Simulation summary

- second transition state in the aqueous cleavage of the Y-O bond of Y(OH)2(H2O)-OY(OH)2(H2O) (a cluster model of Y2O3) by H2O2 (keeping its O-O bond), 3 further explicit waters, etchant at 1 mol/L, a path on which the metal first binds the new group; at this point: 2 H transfers: ωB97M-V/SMD//B3LYP-D4 WBI of the Y–O bond to the leaving group 0.49, IAO atomic charge at the Y centre 1.42 e, IAO-derived partial atomic charge on the O being displaced -0.82 e
- BaTiO3(001) thin-film capacitor (polar tetragonal P4mm phase) with Co-terminated CoAl(001) electrodes at zero bias (short circuit), tFE = 17 cation layers, BaO-terminated, CoAl (CsCl type) strained to the FE lattice, sharp interfaces, single domain: spin-polarized r2SCAN+rVV10 on geometries relaxed without spin (remark: the same calculation in HSE06 missed its lab check; sensitive to spin; carriers spilled into the film in r2SCAN+rVV10, so barriers and fields reflect a pinned band edge, not the interface) electron barrier height for polarization directed away from the interface 0.18 eV, n-type Schottky barrier with polarisation pointing towards the interface -0.13 eV, φBp at the interface where P points from the electrode into the film 2.03 eV, Φp (P pointing toward the interface) 2.34 eV
- Hf0.5Zr0.5O2 (polar orthorhombic, Pca2_1) co-doped with Al on 3.12% and Ga on 3.12% of cation sites, with charge-compensating vacancies on 1.56% of the O sublattice, σ = 0, one Hf15Zr15AlGaO63 SQS supercell, coherent polarization reversal with polar/spacer layer exchange: PBEsol (remark: the same calculation in r2SCAN+rVV10 missed its lab check; real films switch at far lower fields) intrinsic Ec from the steepest slope of the path (forward) 8.5 MV/cm, backward intrinsic coercive field (maximum-slope estimate from the switching path) 6.6 MV/cm
- intrinsic stacking fault lying in the (111) plane of random substitutional fcc Au0.5Pd0.5, no segregation: PBEsol on r2SCAN geometries (remark: the same calculation in r2SCAN missed its lab check) fault energy 117 mJ/m²
- the intrinsic stacking fault on (111) in a random zinc-blende Ga0.5In0.5As alloy, without segregation: PBEsol on r2SCAN geometries (remark: the same calculation in r2SCAN missed its lab check) fault energy 35.8 mJ/m²
- the reaction AlH3(N(CH3)3)* → AlH2(N(CH3)3)* + H* on Ir(111) precovered with 11.6 F per nm², 1.03 nm² cell: optB88-vdW//rev-vdW-DF2 (remark: the same calculation in rev-vdW-DF2 missed its lab check on clean surfaces' barriers; it may split as it lands; the saddle has no imaginary mode on a rigid slab) activation energy (Ea) relative to the adsorbed reactant state 0.15 eV
- face-centred cubic rhodium (111) with a thin melt-quenched TiN cap layer, layer areal density 44 atoms/nm², average of 2 samples, 100 Å² in-plane cell: r2SCAN (remark: a learned potential made the layer) average interfacial Rh-N bond length (added atoms to substrate) 2.10 Å, average interfacial Rh-Ti bond length (added atoms to substrate) 2.81 Å
- a free-standing (101) film of 3 cation layers cut from tetragonal (P42/nmc) ZrO2, indexed on a 3.6 × 3.6 × 5.2 Å cell, with 4 × (O replaced by 2 F) on each face per 45 Å² cell: one-shot HSE06 on r2SCAN+rVV10 orbitals and geometries (remark: not checked against measurements; it may have no barrier to the lower form; only metastable; the k-mesh can miss a band edge) electron affinity (EA) based on the bulk conduction band edge, averaged over the top and bottom surfaces 5.21 eV
- InGaZnO4 in a low-density amorphous state at 5.24 g/cm³, Ga atom (neighbours O at 1.86, 1.89 and 1.91 Å; H at 1.63 Å; nearest metal Zn at 2.69 Å; 1.63 Å from the defect) at an O vacancy holding one H (charge -1; as H on metal; the missing O was bonded to 1 In, 1 Ga and 1 Zn; nearest metals In at 1.5 Å, Ga at 1.7 Å, Zn at 1.9 Å, Zn at 3.4 Å and Zn at 3.4 Å): LAK ΔSCF on r2SCAN geometries (remark: not checked against measurements; a learned potential made the glass; metals trap two of the electrons, and in HSE06 such forms are almost never as stable as charge +1; without the cell's charged background, about 0.2 eV higher per unit of positive charge) core-electron binding energy shift ΔCEBE of Ga 2p from the Ga mean in the defect-free film -0.07 eV
- SiH2OC(CF3)(CHC(CF3)(O))(a) → SiHOC(CF3)(CHC(CF3)(O))(a) + H(a) on copper(111): rev-vdW-DF2 TS Si···H distance (bond cleavage) 2.12 Å, imaginary frequency of the transition state (magnitude, rigid slab) 590 1/cm, q_ads(TS), net Bader charge -0.78 e, change in forward activation energy on including zero-point energy -0.12 eV
- electron-attachment-induced NH2 loss from gas-phase IrF2(NH2) giving IrF2⁻: PBE0-D3(BJ)//ωB97X-D3(BJ) (remark: not checked against measurements) thermodynamic threshold energy at 0 K 0.09 eV
- the gas-phase dissociative ionization e⁻ + MoFCl4 → MoFCl3⁺ + Cl + 2 e⁻: PBE0-D3(BJ)//ωB97X-D3(BJ) (remark: not checked against measurements) thermodynamic threshold energy at 0 K 11.05 eV